Simulation summary

Task: estimate the a collision-limit estimate on ωB97M(2)//PBE0-D3(BJ) result for the gas-phase reaction In(dmamp)3 → In(dmamp)2 + dmamp (dmamp: 1-dimethylamino-2-methyl-2-propoxo) (remark: not checked against measurements).
Answer: upper-bound log10 k(p→∞) at 200 °C, with k in s⁻¹ -17.6, upper-bound log10 k(p→∞) at 300 °C, with k in s⁻¹ -10.5 and upper-bound log10 k(p→∞) at 400 °C, with k in s⁻¹ -5.6

Q: What does LAK ΔSCF on r2SCAN geometries give for the nearest metal to an H on metal at an O vacancy holding one H (charge +1) in low-density amorphous InGaZnO₄ (5.24 g/cm³) (remark: not checked against measurements; a learned potential made the glass; some sites aren't minima in HSE06; some sites include a lasting rearrangement of the glass)?
A: The 1σ width of the Ga 2p core-level shift (CLS) distribution for the 13 sites where that species is Ga is 0.24 eV and the 1σ width of the Zn 2p core-level shift (CLS) distribution for the 7 sites where that species is Zn is 0.30 eV.

Q: What does r2SCAN-D4//ωB97X-D3(BJ) give for the gas-phase dissociative ionization e⁻ + RuCp(CO)2 → Ru(CO)2⁺ + Cp + 2 e⁻ (remark: not checked against measurements)?
A: The Eth (thermochemical, 0 K) is 11.63 eV.

Q: What does CCSD(T)//PBE0-D3(BJ) give for the gas-phase reaction Sc(OiPr)3 + NH3 → Sc(NH2)(OiPr)2 + iPrOH (remark: not checked against measurements)?
A: The heat of reaction at 298 K (ΔH, negative if exothermic) is 78.9 kJ mol⁻¹.

Task: estimate the r²SCAN result for Sr on Hf's site next to interstitial H in monoclinic HfO2 (P21/c) (net spin 1 μB at charge -2 and 0 μB at charge -3) (remark: one charge is never the lowest (negative U); the pair isn't bound at some charges; one vibration describes it poorly; the host also self-traps holes; from an extrapolated curve; such barriers missed their lab check, and real ones can be far lower).
Answer: hole capture barrier Eb (classical, CCD, initial charge state q = -3) 0.17 eV

Q: What does harmonic transition-state theory on rev-vdW-DF2 give for AlBr* → Al* + Br* on Mo(321) (remark: this method missed its lab check on barriers)?
A: The log10 of the forward rate constant in s⁻¹ at 200 °C is 11.5, the log10 of the forward rate constant in s⁻¹ at 300 °C is 11.6, the log10 of the forward rate constant in s⁻¹ at 400 °C is 11.7, the log10 of the backward rate constant in site⁻¹ s⁻¹ at 300 °C and unit coverages is 8.0 and the log10 of the fraction of gas-phase collisions with the surface that lead to reaction at 300 °C is 0.0.

Q: What does PBE0-D3(BJ)/SMD//B3LYP-D4 give for the aqueous cleavage of the Ge-Si bond of Ge(OSiH3)3-SiH3 (a cluster model of SiGe under its native oxide) by F⁻ (associative attack at 1 molar etchant, with 3 more water molecules included explicitly) (remark: this method missed its lab check; the change with temperature is unreliable; B3LYP-D4 and ωB97M-V disagree, so the saddle may be misplaced; ωB97M-V's barriers for Ge and SiGe are far above those from measured etch rates)?
A: The log10 of the Eyring rate constant per bond (s⁻¹) at 80 °C and 1 M etchant is -13.4.

Q: What does r2SCAN on r2SCAN+rVV10 geometries give for an N atom (bonded to 2 H, and to 2 Ru of the surface) of intact adsorbed NH2 on H/Ru(0001) (1 ML, fcc hollow) (adsorbed at a surface density of 0.99 × 10¹⁴ per cm²) (remark: at best metastable, as a reacted form is lower; a bond of the surface opens)?
A: The ground-state Bader charge of N is -1.14 e, the net Bader charge of the core-ionized nitrogen atom, core-hole charge included is -1.20 e and the number of electrons gained by the adsorbate on core-hole formation from Bader analysis, which overestimates the charge transfer is 0.64.

Q: What does PBE0-D3(BJ)//ωB97X-D3(BJ) give for cleavage of the ZrF₂–Cl bond in gas-phase ZrF₂Cl (remark: not checked against measurements; a ground state's spin is unsure)?
A: The D_0 is 5.32 eV.

Q: What does harmonic transition-state theory on rev-vdW-DF2 give for the reaction AlCpCl* → AlCl* + (Cp)* on Al-terminated γ-TiAl(110) (remark: this method missed its lab check on barriers; the saddle has no imaginary mode on a rigid slab)?
A: The log10 of the forward rate constant in s⁻¹ at 200 °C is 8.4, the log10 of the forward rate constant in s⁻¹ at 300 °C is 9.1, the log10 of the forward rate constant in s⁻¹ at 400 °C is 9.7 and the log10 of the backward rate constant in site⁻¹ s⁻¹ at 300 °C and unit coverages is 10.6.

Q: What does HSE06 ΔSCF on r2SCAN+rVV10 geometries give for an N atom (in C12H33HfN4; bonded to H, 2 C and Hf; donating an H bond to O) of reacted Hf(NEtMe)4 (turned into C12H33HfN4 (with H from the slab, on O)) on non-crystalline Al₂O₃ carrying 7.2 OH per nm² of surface (adsorbed at a surface density of 0.45 × 10¹⁴ per cm²) (remark: its lab check passed, but had no case like this; one small patch, and a learned potential made the glass; the surface is metastable, as it has a lower form; other products may be lower)?
A: The nitrogen 1s ionisation energy referred to the adsorbate-free surface's vacuum level after calibration against a single measured line is 404.83 eV.

Q: What does RPBE give for Ti at the Σ13 (431)[1̄11] symmetric tilt grain boundary in fcc Cu (one impurity atom per 0.98 nm²) (remark: the same calculation in r2SCAN missed its lab check)?
A: The minimum segregation energy over all sites, relative to a substitutional site in bulk Cu (negative if bound) is -0.49 eV.